First-principles data

rev-vdW-DF2 predicts that an ordered monolayer of the alkyne C8H6 (R-C≡CH → RCC* + ½ H2, R = phenyl) on bare Rh(111) (remark: not checked against measurements; a small difference, which magnifies errors) has an energy change per molecule added on taking the packing density from 3.22 to 4.02 per nm² (negative if energy is released) of -2.6 eV and an energy change per molecule added on taking the packing density from 4.02 to 4.60 per nm² (negative if energy is released) of -1.0 eV.